DFT results

Compound & Symmetry & Case & Theory & Remark & Binding energy (positive for attraction) [eV] \\
\hline
Mo & Im-3m & Ru-F pair (Ru on Mo's site and F off-centre on a vacant Mo site), 108-site supercell, 3.45 Å apart, on lattice sites 2.73 Å apart, sharing no host neighbours, F beside 5 Mo & r2SCAN meta-GGA & this method missed its lab check on indium's pairs in Cu and Ag; may include binding to the vacancy beside F & 0.423 \\
Ru & P63/mmc & Cl-F pair (Cl off-centre on a vacant Ru site and F off-centre on a vacant Ru site), 96-site supercell, 2.94 Å apart, on lattice sites 3.79 Å apart, sharing no host neighbours, Cl beside 3 Ru, F beside 3 Ru & PBEsol on rescaled r2SCAN geometries & the same calculation in r2SCAN missed its lab check on indium's pairs in Cu and Ag; may include binding to the vacancies beside the guests & 0.213 \\
Cu (copper) & Fm-3m, No. 225 & substitutional Ta-S pair (both on Cu sites), 108-site cell, d = 3.94 Å (sites 3.57 Å apart), no host neighbours in common & PBEsol on rescaled r2SCAN geometries & the same calculation in r2SCAN missed its lab check on indium's pairs in Cu and Ag; the interaction reaches far, so further shells and periodic images may matter & -0.174 \\